Computed values

Crystal & Space group & System & Functional & Result \\
\hline
HfTiFe$_{2}$Ir$_{2}$Ga$_{2}$ & P$\bar{4}$m2, no. 115 & neutral vacancy on the Ti sublattice (V$_{Ti}$), supercell of 32 atoms & DFT-PBEsol & density of states N(E) averaged over approximately E$_{F}$ ± 0.4 eV 0.482 states/eV per atom; spin polarization near the Fermi level -26.50 %; net μ$_{spin}$ per cell 3.607 μB; max. atomic spin moment m$_{s}$ 1.322 μB \\
RbTl2InBr4 & P2/m & neutral Tl-on-Br antisite (next to 1 In, 2 Rb and 3 Tl), 32-atom cell & DFT-PBEsol & average outward relaxation of the first-neighbor shell around the defect 0.122 Å; largest displacement magnitude among host-lattice atoms 0.382 Å \\